Computed values

Formula & Space group & Theory & net spin moment [μ_B/atom] \\
\hline
tetragonal FeGaMnRh & P4̄m2, No. 115 & r2SCAN meta-GGA & 0.6 \\
orthorhombic Ba₂NiSb₂ & Ibam, No. 72 & r²SCAN+rVV10 & 0.0 \\
Ba4IrSn & C2/c & r2SCAN meta-GGA & 0.1 \\
monoclinic Ce₂CrK₂Se₆ & C2/m, No. 12 & r²SCAN+rVV10 & 0.4 \\
tetragonal AgHf₂Sc₂ & I4/mmm, No. 139 & r2SCAN meta-GGA & 0.3 \\
tetragonal NiRhTi₆ & I4/mmm, No. 139 & r2SCAN meta-GGA & 0.0 \\
trigonal F₉MnRb₃Zn₂ & P3̄m1, No. 164 & r²SCAN+U & 0.0 \\
Sc3MnRh4 & R-3m & r2SCAN meta-GGA & 0.6 \\
tetragonal AuGa₂NiRh₄ & P4/mmm, No. 123 & r2SCAN meta-GGA & 0.4 \\
Y2Sn & P-62m & r2SCAN meta-GGA & 0.7 \\
orthorhombic Co₄Ga₃Mn & Pmmm, No. 47 & r2SCAN meta-GGA & 0.6 \\
tetragonal CuMn₂Ti₃ & P4/mmm, No. 123 & r2SCAN meta-GGA & 0.3 \\
orthorhombic Ce₂Se₃Te & Pma2, No. 28 & r²SCAN+rVV10 & 0.3 \\
monoclinic Na₂Se₄SnU & P2/m, No. 10 & r²SCAN+rVV10 & 0.0 \\
monoclinic CrIr₃Rh & Cm, No. 8 & r2SCAN meta-GGA & 0.0 \\
orthorhombic CuO₅TiZr & P2₁2₁2₁, No. 19 & r²SCAN+U & 0.0 \\